## hexagonal Zr5ZnAs3 (P6_3/mcm, #193)
r2SCAN results
average atomic basin volume of zirconium from Bader analysis: 15.4 Å³
average atomic basin volume of zinc from Bader analysis: 17.6 Å³
average atomic basin volume of arsenic from Bader analysis: 23.8 Å³

## tetragonal AcCrO4 (I4_1/amd, #141)
r2SCAN+U results
average atomic basin volume of chromium from Bader analysis: 7.9 Å³
average atomic basin volume of actinium from Bader analysis: 21.0 Å³
average atomic basin volume of oxygen from Bader analysis: 16.9 Å³

## tetragonal Ag5ZnGa (P4/mmm, #123)
r2SCAN results
average atomic basin volume of silver from Bader analysis: 18.8 Å³
average atomic basin volume of zinc from Bader analysis: 13.4 Å³
average atomic basin volume of gallium from Bader analysis: 15.9 Å³

## cubic Hf3Ga (Pm-3m, #221)
r2SCAN results
average atomic basin volume of hafnium from Bader analysis: 18.8 Å³
average atomic basin volume of gallium from Bader analysis: 22.7 Å³

## monoclinic V6BC3 (P2_1/m, #11)
r2SCAN results
average atomic basin volume of vanadium from Bader analysis: 9.2 Å³
average atomic basin volume of boron from Bader analysis: 11.5 Å³
average atomic basin volume of carbon from Bader analysis: 11.0 Å³

## BaIn (Cmcm)
r2SCAN results
average atomic basin volume of barium from Bader analysis: 31.3 Å³
average atomic basin volume of indium from Bader analysis: 41.7 Å³

## monoclinic AlSn4 (P2/c, #13)
r2SCAN results
average atomic basin volume of aluminum from Bader analysis: 15.7 Å³
average atomic basin volume of tin from Bader analysis: 28.8 Å³

## orthorhombic TaRuTe4 (Pmn2_1, #31)
r2SCAN+rVV10 results
average atomic basin volume of ruthenium from Bader analysis: 16.8 Å³
average atomic basin volume of tantalum from Bader analysis: 14.8 Å³
average atomic basin volume of tellurium from Bader analysis: 31.0 Å³